First-principles data

When the (11-20) surface of TlCu3In6GeTe13 in R3 is calculated with r²SCAN+rVV10 (remark: may be polar), the surface energy γ is 0.44 J/m2.

When the (10-11) face of rhombohedral RbCu<sub>3</sub>Se<sub>2</sub> in No. 166 is calculated with r²SCAN+rVV10 (remark: perhaps lowered by a distortion), the surface energy γ is 0.21 J/m2.

When the (001) face of monoclinic Cs<sub>3</sub>GaS<sub>3</sub> in No. 12 is calculated with DFT (r2SCAN), the surface energy γ is 0.25 J/m2.

When the (10-11) face of hexagonal Sc<sub>2</sub>AsTe in No. 194 is calculated with r²SCAN+rVV10, the surface energy γ is 1.15 J/m2.

When the (10-11) face of hexagonal HfZrN<sub>2</sub> in No. 194 is calculated with DFT (r2SCAN), the surface energy γ is 2.35 J/m2.

When the (100) surface of PaAu2Sn in I4/mmm is calculated with DFT (r2SCAN), the surface energy γ is 0.95 J/m2.

We ran DFT (r2SCAN) on the (10-10) face of trigonal GdYCu<sub>2</sub>O<sub>4</sub> in No. 164 and found that its surface energy γ is 0.83 J/m2.

We ran DFT (r2SCAN) on the (101) face of tetragonal ZnGa<sub>2</sub>SnN<sub>4</sub> in No. 111 and found that its surface energy γ is 2.10 J/m2.

When the (111) surface of ZnSnAs2 in P-42c is calculated with r²SCAN+rVV10 (remark: may be polar), the surface energy γ is 0.91 J/m2.

When the (20-1) surface of InSBr in P21/c is calculated with DFT (r2SCAN), the surface energy γ is 0.13 J/m2.

When the (10-4) surface of La3YIn4Bi4Sb4 in Pm is calculated with r²SCAN+rVV10, the surface energy γ is 0.76 J/m2.

When the (10-1) face of monoclinic ZnPbP<sub>8</sub> in No. 11 is calculated with DFT (r2SCAN), the surface energy γ is 0.30 J/m2.

When the (101) face of orthorhombic TiPdPb in No. 42 is calculated with DFT (r2SCAN) (remark: may be polar), the surface energy γ is 1.34 J/m2.

When the (001) face of tetragonal ScZrP<sub>2</sub> in No. 123 is calculated with DFT (r2SCAN), the surface energy γ is 0.87 J/m2.

We ran r²SCAN+rVV10 on the (0001) face of trigonal KPrSnTe<sub>3</sub> in No. 156 and found that its surface energy γ is 0.37 J/m2.

We ran DFT (r2SCAN) on the (031) face of orthorhombic NaZnSnBi in No. 19 and found that its surface energy γ is 0.44 J/m2.

When the (001) surface of Ac2O2Te in I4/mmm is calculated with r²SCAN+rVV10, the surface energy γ is 0.86 J/m2.

When the (11-23) surface of AuBe2 in P63/mmc is calculated with DFT (r2SCAN), the surface energy γ is 1.56 J/m2.

When the (01-11) face of trigonal GeSi<sub>7</sub>O<sub>16</sub> in No. 152 is calculated with DFT (r2SCAN), the surface energy γ is 1.19 J/m2.

When the (10-11) face of hexagonal SnGe in No. 186 is calculated with DFT (r2SCAN), the surface energy γ is 0.90 J/m2.

We ran DFT (r2SCAN) on the (100) surface of YMnCo4 in F-43m and found that its surface energy γ is 2.01 J/m2.

When the (10-1) face of monoclinic KCuMgSiS<sub>4</sub> in No. 7 is calculated with DFT (r2SCAN), the surface energy γ is 0.35 J/m2.

We ran DFT (r2SCAN) on the (001) surface of GaSn9 in I-4 and found that its surface energy γ is 0.70 J/m2.

We ran DFT (r2SCAN) on the (331) surface of inverse Heusler Fe2CoSi in F-43m and found that its surface energy γ is 2.46 J/m2.